Calculated properties

Within r2SCAN+rVV10, a free-standing (111) film of 5 cation layers cut from polar orthorhombic (Pca21) HfO2 (polar axis c, with 1 × (O replaced by N on the positive face and H⁺ added on the negative face) per 45 Å² cell) (remark: not checked against measurements) is found to have an absolute in-plane shear surface stress parallel to the 7.11 Å cell edge of 0.18 N/m.